First-principles data

Task: estimate the PBEsol result for ZnSe (space group P63/mmc).
Answer: electronic density of states near the Fermi level (within about 0.2 eV) 0.157 states/eV per atom, average Fermi velocity 3.542 10⁵ m/s and energy difference ΔE vs. the rock salt (B1) structure 13.99 meV/atom

Q: What does vdW-DF-cx give for HfV$_2$N (space group P4/nmm, No. 129)?
A: The electronic density of states near the Fermi level (within about 0.2 eV) is 0.821 states/eV per atom.

Task: estimate the PBEsol+D3(BJ) result for ordered Cd$_{0.2}$Hg$_{0.8}$Se$_{0.4}$Te$_{0.6}$ (space group C2/m, No. 12).
Answer: electronic density of states near the Fermi level (within about 0.2 eV) 0.474 states/eV per atom

Task: estimate the WC result for U$_2$Zr (space group P6/mmm, No. 191).
Answer: electronic density of states near the Fermi level (within about 0.2 eV) 2.096 states/eV per atom and average Fermi velocity 1.956 10⁵ m/s

Task: estimate the PBEsol result for Ti$_2$V$_2$C$_3$ (space group C2/m, No. 12) (-0.75% (001) biaxial strain).
Answer: electronic density of states near the Fermi level (within about 0.2 eV) 0.405 states/eV per atom, energy relative to the unstrained structure 1.860 meV/atom and average in-plane stress (σ$_{xx}$ + σ$_{yy}$)/2 (tensile > 0) -3.668 GPa

Q: What does WC give for W$_2$Nb$_3$Ni (space group Pmmm, No. 47) (constrained to the W$_2$Mo$_3$Ni lattice)?
A: The electronic density of states near the Fermi level (within about 0.2 eV) is 0.868 states/eV per atom.

Task: estimate the r²SCAN+rVV10 result for CoNiCl$_6$ (space group P-31m, No. 162) (uniaxial strain ε = +1% along [0001]) (remark: doubtful: the average over energy may be far from the value at the Fermi level itself, and can even change the other way).
Answer: electronic density of states near the Fermi level (within about 0.2 eV) 0.468 states/eV per atom

Q: What does LDA give for TiCoPtAl (space group F-43m, No. 216) (uniaxial strain ε = +2.4% along [001])?
A: The electronic density of states near the Fermi level (within about 0.2 eV) is 0.930 states/eV per atom, the average Fermi velocity is 2.474 10⁵ m/s, the DOS spin polarization near E$_F$ is -8.48 % and the maximum local spin moment is 0.723 Bohr magnetons.

Task: estimate the LDA result for Ba$_2$SrTlO (space group P4/mmm, No. 123).
Answer: electronic density of states near the Fermi level (within about 0.2 eV) 0.640 states/eV per atom, G$_{VRH}$ 24.71 GPa, Hill-averaged Young's modulus 62.51 GPa, C11 75.26 GPa, C12 17.72 GPa and C13 34.03 GPa

Task: estimate the WC result for RhAgRu6 (space group P2/m).
Answer: electronic density of states near the Fermi level (within about 0.2 eV) 1.060 states/eV per atom

Task: estimate the PBEsol result for Cu$_3$CS$_4$ (space group I-42m, No. 121) (+1% axial strain along [001] at fixed cross-section) (remark: doubtful: the average over energy may be far from the value at the Fermi level itself, and can even change the other way).
Answer: electronic density of states near the Fermi level (within about 0.2 eV) 0.619 states/eV per atom

Task: estimate the PBEsol result for W3MoSi2 (space group Fmm2) (-1% uniaxial strain along [100]).
Answer: electronic density of states near the Fermi level (within about 0.2 eV) 0.623 states/eV per atom, energy relative to the unstrained structure 1.591 meV/atom and uniaxial normal stress (compression negative) -3.393 GPa

Task: estimate the rev-vdW-DF2 result for 1T-NbS2 (space group P-3m1) (-1% uniaxial strain along [0001]).
Answer: electronic density of states near the Fermi level (within about 0.2 eV) 0.579 states/eV per atom, average Fermi velocity 4.585 10⁵ m/s, energy relative to the unstrained structure 0.522 meV/atom and uniaxial normal stress (compression negative) -0.599 GPa

Q: What does AM05 give for BiTe (space group Fm-3m, No. 225)?
A: The electronic density of states near the Fermi level (within about 0.2 eV) is 0.746 states/eV per atom and the average Fermi velocity is 12.58 10⁵ m/s.

Task: estimate the PBEsol+SOC result for CaCoF6 (space group R-3m).
Answer: electronic density of states near the Fermi level (within about 0.2 eV) 0.650 states/eV per atom, maximum local spin moment 0.725 Bohr magnetons and maximum absolute local orbital moment 0.197 Bohr magnetons

Task: estimate the rev-vdW-DF2 result for CaNiSi$_2$ (space group P6$_3$/mmc, No. 194) (uniaxial strain ε = +1% along [0001]).
Answer: electronic density of states near the Fermi level (within about 0.2 eV) 0.312 states/eV per atom